DFT results

According to PBEsol on HSE06 geometries, a Zn–Zn defect pair (Zn<sub>Al</sub>–Zn<sub>Al</sub>) in aluminum nitride (AlN) (charge +1, spin 3/2, about Cs symmetry, nucleus: Al with 4 N at 1.87 to 1.91 Å, 1.91 Å from the atom with the most spin, mean of 2 alike, the higher in isotropic coupling's size of 2 such) (remark: the isotropic part lacks core polarization) has an isotropic ²⁷Al hyperfine coupling a of -5.55 MHz and an axial ²⁷Al hyperfine coupling b (A∥ = a + 2b) of 0.27 MHz.

At the PBEsol on HSE06 geometries level, a Re dopant on an Al site in α-aluminium oxide (charge -1, spin 1/2, about C1 symmetry, nucleus: Al with 6 O at 1.85 to 2.00 Å, 3.55 Å from the atom with the most spin) (remark: the isotropic part lacks core polarization) shows an isotropic ²⁷Al hyperfine coupling a of 22.9 MHz and an axial ²⁷Al hyperfine coupling b (A∥ = a + 2b) of 1.44 MHz.